HSE gives Hf₂MnRh(110) surface (#225) (film thickness 9.0 Å) (remark: doubtful) a workfunction of 4.1 eV.

LDA gives NiZnAl₄(110) surface (#141) (film thickness 6.1 Å) (remark: doubtful: it includes the strain energy of another functional's geometry) a surface energy γ of 1.5 J/m².